Crystal	Symmetry	System	Theory	Remark	Formation energy [eV]
4H-Ge	P63/mmc	neutral Ge vacancy (site 2 of 2), 32-atom cell, from the pure elements	DFT (PBEsol)	doubtful: it includes the strain energy of another functional's geometry	2.15
ScFeGe	P31m, #157	V_Fe^0, 27-atom host supercell, chemical potentials taken from the elemental phases	PET-OMat-S (machine-learned potential)	-	1.03
Na3ClI2	P-3m1	neutral Cl vacancy, 24-atom cell, from the pure elements	SevenNet-l3i5 (machine-learned potential)	-	2.83
MgZnO2	P3m1, #156	Cu_i^0, 32-atom host supercell, chemical potentials taken from the elemental phases	DFT (PBE)	-	3.64
Zr4CrN5	Immm, #71	V_Zr^0 (site 2 of 2), 30-atom host supercell, chemical potentials taken from the elemental phases	DFT (PBEsol)	-	4.09
Sr2HfSnO6	C2/m, #12	V_O^0 (3-fold site), 30-atom host supercell, chemical potentials taken from the elemental phases	MACE-MPA-0 (machine-learned potential)	-	5.12
Ti2Pt2AlAs	Pmn21, #31	Al_Ti^0 (next to 2 Al, 3 As, 6 Pt and 4 Ti), 24-atom host supercell, chemical potentials taken from the elemental phases	DFT-LDA	doubtful: it includes the strain energy of another functional's geometry	1.90
SnSi3Ge4	P-43m, #215	V_Ge^0, 32-atom host supercell, chemical potentials taken from the elemental phases	DFT-LDA	-	2.08
AlN	-	neutral N vacancy in a sheet, 32-atom cell, N-rich	PBE+D3(BJ)	doubtful: it includes the strain energy of another functional's geometry	5.24
Ta2Si	I4/mcm, #140	Si_Ta^0, silicon-rich, 24 atoms/cell	LAK	doubtful: it includes the strain energy of another functional's geometry	1.79
WP2	Cmc21, #36	V_P^0 (4-fold site), phosphorus-rich, 36 atoms/cell	WC	doubtful: it includes the strain energy of another functional's geometry	3.59
In2GaAlN4	P21, #4	V_N^0 (next to 1 Ga and 3 In), 32-atom host supercell, chemical potentials taken from the elemental phases	r2SCAN meta-GGA	-	2.06
Sc3InAl2N6	P3m1, #156	V_Sc^0 (site 3 of 3), 48-atom host supercell, chemical potentials taken from the elemental phases	DFT (PBE)	doubtful: it includes the strain energy of another functional's geometry	8.50
BaSrTi2O6	Cm	neutral O vacancy (site 2 of 4), 30-atom cell, from the pure elements	MACE-MPA-0+D3(BJ) (machine-learned potential)	-	5.16
TaNbCN	R3m, #160	V_C^0, 28-atom host supercell, chemical potentials taken from the elemental phases	r2SCAN meta-GGA	doubtful: it includes the strain energy of another functional's geometry	0.69
Pd2Si	Pnma, #62	V_Pd^0 (4-fold site), palladium-rich, 24 atoms/cell	r2SCAN meta-GGA	-	1.70